Simulation summary

Compound & Space group & Case & Method & Remark & Ionization potential [eV] \\
\hline
cadmium(II) iodide & R-3m, rhombohedral & sheet, 2 monolayers & r2SCAN+D3(BJ) & - & 6.6 \\
FeGeO3 clinopyroxene & C2/c & (001) surface, 10.0 Å film & vdW-DF & - & 4.7 \\
aluminium phosphide (001) surface & P4$_2$/mnm, tetragonal & 7.8-Å-thick slab & rSCAN & - & 6.0 \\
Sb6S2Se2Te5 & C2/m & sheet, 2 layers & HISS & doubtful: this k-mesh is coarse for a metal & 5.4 \\
Pb$_4$CdTe$_5$ & - & (100) film, around 8 Å thick, {322} surface in the parent cubic setting, substitutional S on the outermost Te sites & vdW-DF3-opt1 & - & 4.7 \\
CdSnZn$_2$Te$_4$ (100) surface & I-4, tetragonal & 9.8-Å-thick slab & HISS+SOC & - & 5.7 \\
KN3 & R-3m & (11-20) surface, 4.1 Å film & r2SCAN+rVV10 & - & 5.4 \\
Hf$_4$SnS$_{10}$ & C2/m, monoclinic & sheet, 2 monolayers & optB88-vdW & - & 6.5 \\
phosphonium bromide & P4/nmm, tetragonal & sheet, 1L & PBEsol+D3(BJ) & - & 5.9 \\
RbIF & - & (101) film, slab thickness of about 8 Å, surface indexed in the ordered cell & DFT (LDA) & - & 4.4 \\
Cs2SnHg2Te4 & C2/m & (010) surface, 9.4 Å film & vdW-DF3-opt2 & - & 4.1 \\
Na$_3$LiWO$_5$ (001) surface & P-1, triclinic & 14.1-Å-thick slab & N12-SX & - & 5.7 \\
Ba$_2$CuP$_2$O$_8$ (001) surface & C2/m, monoclinic & 6.6-Å-thick slab & hybrid DFT (HSE06) & not the ground state & 6.7 \\
lead(IV) oxide (010) surface & Pnnm, orthorhombic & 12.5-Å-thick slab & HSEsol+SOC & - & 8.6 \\
Li$_2$NbO$_3$ (010) surface & C2/m, monoclinic & 4.4-Å-thick slab & DFT (r2SCAN) & - & 5.0 \\
SmRhO3 & Pnma & (100) surface, 5.7 Å film & hybrid DFT (HSE06) & - & 5.1 \\
InSbSeTe2 & - & sheet & DFT (PBEsol) & doubtful & 5.4 \\
HgGa4Sb4Te & R3m & (11-20) surface, 4.4 Å film & hybrid DFT (HSE06) & - & 5.3 \\
Hf$_5$Se$_6$Te$_4$ & Cm, monoclinic & sheet, 2 monolayers & HSE06+D3(BJ) & doubtful: this k-mesh is coarse for a metal & 5.2 \\
Ca$_2$MnI$_6$ & - & $\mathrm{Vac_{I}}^{×}$ in a sheet, 36 atoms/cell & HISS & doubtful & 3.3 \\
thorium nitride fluoride (10-10) surface & R-3m, rhombohedral & 3.4-Å-thick slab & DFT (PBEsol) & - & 4.7 \\
MnTe2S6 & C2/m & sheet, 1 layer & DFT (LDA) & - & 5.8 \\
In$_5$N$_2$PAs$_2$ (11-20) surface & R3m, rhombohedral & 7.9-Å-thick slab & DFT (r2SCAN) & - & 5.3 \\
Sc3Ga2N5 & Immm & (010) surface, 6.7 Å film & r2SCAN+D3(BJ) & - & 4.2 \\
SnGe3 & Imm2 & (010) surface, 6.8 Å film, hydrogen-capped & DFT (r2SCAN) & - & 4.5 \\
Li$_2$RaGeSe$_4$ (100) surface & I-42m, tetragonal & 7.0-Å-thick slab & hybrid DFT (HSE06) & - & 6.4 \\
hafnium triselenide & - & sheet & r2SCAN+SOC & - & 5.5 \\
YbZn$_2$As$_2$ (11-20) surface & P-3m1, trigonal & 8.3-Å-thick slab & rMS-RPBEl & 4f levels left out & 4.0 \\
GaAlN$_2$ (010) surface & Pna2$_1$, orthorhombic & 9.4-Å-thick slab & hybrid DFT (HSE06) & - & 6.6 \\
Rb$_2$CdZn$_2$O$_4$ (110) surface & C2/m, monoclinic & 9.8-Å-thick slab & r2SCAN+D4 & - & 4.2 \\
Pb$_4$CdS$_5$ (110) surface & I4, tetragonal & 19.4-Å-thick slab & DFT (PBEsol) & - & 4.4 \\
CsRb$_4$Br$_5$ (110) surface & I4/mmm, tetragonal & 13.9-Å-thick slab & DFT (r2SCAN) & - & 6.0 \\